First-principles data

Fe2MoO6 (space group R3m) by DFT-HSE06 → computed bandgap 3.44 eV
AlSi₅B₂₃ (space group P1, no. 1) by r²SCAN+rVV10 → ΔEf -0.02 eV/atom